DFT results

compound	case	method	remark	result
gallium monophosphide (GaP)	complex of the H interstitial and a Ga vacancy (H_{i}–V_{Ga}), charge -2, atom: Ga with 4 P at 2.31 to 2.39 Å, 3.8 Å from the defect	r2SCAN ΔSCF	such values missed their lab check, which had only other elements; one k-point can split like atoms by about 0.3 eV	core-level Ga 2p binding-energy shift (relative to the perfect crystal) -0.76 eV; initial-state part of the Ga 2p shift (relative to the perfect crystal) -0.75 eV; final-state (screening) part of the Ga 2p shift (relative to the perfect crystal) -0.01 eV
tetragonal zirconium(IV) oxide	Si-for-Zr substitution (SiZr)	r2SCAN meta-GGA	this charge state isn't settled	distance from the Si atom to its nearest neighbour, O (charge -2) 1.63 Å; displacement of the Si atom from the lattice site (charge -2) 0.67 Å
CH3F adsorbed on Ti5Si3(0001) exposing both Si and Ti atoms	-	optB88-vdW//rev-vdW-DF2	the same calculation in rev-vdW-DF2 missed its lab check; the program warned about an electronic state	adsorption energy (negative if bound) -0.62 eV; formation energy (against CH4(g), HF(g) and H2(g)) 0.45 eV
C on Si's site with added F near the interface of nitrided SiO2 on the polar faces of 4H-SiC	Si-face 4H-SiC(0001)/nitrided SiO2 interface 1, 5.8 Å on the 4H-SiC side	TASK	one site in one model; the same calculation in HSE06 missed its lab check	transition level above valence band of 4H-SiC (+1/-1) 1.58 eV
H at an O vacancy site in amorphous In Nb oxide with In and Nb in the atomic ratio 5:1	Fermi level at the conduction-band minimum, relative to ½O2 and ½H2	DD-PBE0	a learned potential made the glass; not checked against measurements; single trapped electrons weren't searched, and may be lower in hybrids; some of its traps are shallow in r2SCAN, and may ionise in a larger cell	standard deviation over sites of the formation energy (charge -1) 0.39 eV
Ru(10-10) surface carrying 6.5 adsorbed chlorine atoms per nm², with no termination before adsorption	reaction Cl(g) → Cl(surface), surface unit cell of 0.92 nm²	r2SCAN+rVV10	this method missed its lab check; r2SCAN+rVV10's magnetism here may be an artefact	mean reaction energy (from zero up to this coverage) -3.99 eV
m-hafnium(IV) oxide	complex of a Sn-for-Hf substitution and a C-for-O substitution (SnHf–CO), O site with Hf coordination number 3 and average bond distance 2.08 Å, supercell moment 1 μB for charge +1, 2 μB for charge 0	HSE06 hybrid DFT	one charge is never the lowest (negative U); the spin is unsure; such values missed their lab check	relaxation energy (charge +1, from the geometry of charge 0) 2.51 eV
gallium mononitride (GaN)	complex of a Sn-for-Ga substitution and a Mn-for-Ga substitution (SnGa–MnGa), charge +1, spin 2, about C1 symmetry, nucleus: N with 2 Ga at 1.94 to 1.95 Å, 1 Sn at 2.02 Å and 1 Mn at 2.06 Å, 2.06 Å from the atom with the most spin	r2SCAN on HSE06 geometries	in a test radical the isotropic part was over 25% off the all-electron value	isotropic ¹⁴N hyperfine coupling a 6.61 MHz; axial ¹⁴N hyperfine coupling b (A∥ = a + 2b) 0.85 MHz